Computed values

We ran ωB97M-V//ωB97X-D3(BJ) on the gas-phase dissociation ZnMe(nPr)⁺ → Zn(nPr)⁺ + CH3 (remark: not checked against measurements) and found that its dissociation energy at 0 K is 1.56 eV.
When the gas-phase reaction Zn(SiH3)Cl → ZnCl + SiH3 is calculated with PBE0-D3(BJ), the enthalpy of bond dissociation at 298 K is 289.7 kJ/mol and the ΔrS(298 K, 1 bar) is 152 J/(mol K).
When one CO2 molecule in low-density amorphous SiO2 (at one supercell's bottleneck, ringed by 9 Si and 9 O atoms and centred 2.83 Å from the nearest atom of the empty host, with a closest C–O contact of 2.89 Å) is calculated with PBE0-D3(BJ) on r2SCAN+rVV10 geometries (remark: not checked against measurements; the glass is a bond-switching model), the energy barrier for permeation from the gas phase to the highest saddle point on the most favourable path through the glass is -0.16 eV and the migration barrier from the lowest-energy site to the highest saddle point on the most favorable path through the glass is 0.24 eV.
We ran ωB97X-D3(BJ) on gaseous ZnMe(dmp) (name: (3-dimethylaminopropyl)(methyl)zinc) and found that its minimum Zn–C distance between central atom and ligand is 1.965 angstrom, its maximum centre-to-ligand Zn–C distance is 1.984 angstrom, its internuclear separation R(Zn–N) is 2.285 angstrom, its bond angle ∠(C–Zn–C) is 167 degrees, its smallest C–Zn–N bond angle is 86 degrees and its ∠(C–Zn–N)_max is 107 degrees.
We ran r2SCAN on RPBE geometries on substitutional Hf solute on the Co site at the core of a basal-slip ⟨a⟩ edge dislocation in hexagonal Co (space group P6_3/mmc, #194) (Burgers vector b = 1/3⟨11-20⟩, dislocation line ∥ ⟨1-100⟩, glide plane (0001), defect spacing along the line 8.7 Å) (remark: this method missed its lab check in other metals; this method wrongly puts fcc cobalt below hcp) and found that its dislocation binding energy E_b (E_b > 0 means attraction) is 0.64 eV.
We ran DFT-r2SCAN on a Ga atom (bonded to 4 O; 3.13 Å from the defect) at interstitial H (charge -1; as a hydroxyl; nearest metals In at 2.6 Å, In at 2.7 Å, In at 2.9 Å, Ga at 3.1 Å and In at 3.3 Å) in amorphous InGaZnO4 of low density (5.53 g/cm³) (remark: not checked against measurements; a learned potential made the glass; metals trap two of the electrons, and in HSE06 such forms are almost never as stable as charge +1; without the cell's charged background, about 0.2 eV higher per unit of positive charge; with the core hole its sign may differ) and found that its initial-state ΔBE(Ga 1s) vs. the Ga mean in the defect-free film is 0.05 eV and its Ga 1s binding energy shift without final-state effects, relative to the same atom in the absence of the defect is 0.14 eV.
When the band of the Al-N stretch of NH2 bonded to Al (mixed with the motion of the slab's own bonds; one mode per cell) at the reacting site after the step N-H* + MoO2Cl2 → N-MoO2Cl* + HCl on saturated AlN(10-10) with one Al–NH2 bond per topmost Al and one N–H bond per topmost N (computational cell 0.9 nm² in area) is calculated with rev-vdW-DF2 (remark: the product may have lower forms), the average length of the stretching bonds is 1.839 angstrom.
We ran scalar-relativistic CCSD(T) on the Y + Y system (two neutral atoms in free space) (lowest-energy state found, with respect to the isolated atoms) (remark: not checked against measurements) and found that its interaction energy ΔE_int at 1.6 Å is 18.98 eV, its interaction energy ΔE_int at 1.8 Å is 8.144 eV, its interaction energy ΔE_int at 2 Å is 2.881 eV, its interaction energy ΔE_int at 2.2 Å is 0.662 eV, its interaction energy ΔE_int at 2.4 Å is -0.175 eV and its interaction energy ΔE_int at 2.6 Å is -0.645 eV.
When ClF3/Ge(100)-(2×1)-H (one H bonded to each dimer atom) (coverage 0.78 per nm², reacted: split into FCl (on H) and 2 × F (on Ge), 2 Cl-F bonds opened) is calculated with ωB97M-V//r2SCAN+rVV10 (remark: not checked against measurements; other products may be lower), the adsorption energy of the reacted state relative to the gas-phase molecule (negative if exothermic) is -5.31 eV.
When the third intermediate in the aqueous cleavage of the Si-N bond of Si(NH2)2(OH)-N(SiH3)2 (a cluster model of silicon nitride) by acid hydrolysis with H3O⁺ (3 further explicit waters, etchant at 1 mol/L, associative path; at this point: adduct) is calculated with ωB97M-V/SMD//B3LYP-D4, the Wiberg bond order between the central Si and the leaving N is 0.63, the charge of the central Si in Knizia's intrinsic atomic orbital scheme is 1.75 e and the net atomic charge of the leaving N from IAO population analysis is -1.33 e.
When a surface Cl atom (bonded to Si; 0.1 Å below the surface's top heavy atom; one of 4 alike) of (100)-oriented Si0.5Ge0.5 in the 2×1 dimer reconstruction with one chemisorbed Cl at every dimer atom is calculated with PBEsol ΔSCF on r2SCAN+rVV10 geometries (remark: one random arrangement of the alloy), the Cl 2p3/2 photoelectron peak position on a vacuum-referenced binding-energy scale calibrated with one experimental line is 204.67 eV.
When the removal of one surface atom as H2O(g) on hydroxylated α-Al2O3(0001), with 15.3 bridging OH per nm², after adsorbing 2.9 HCl per nm² (1.37 nm² cell) is calculated with HSE06//r2SCAN+rVV10 (remark: not checked against measurements; an upper bound), the energy required for removal at the least strongly held site found, any ligands being taken from the surface is 1.06 eV.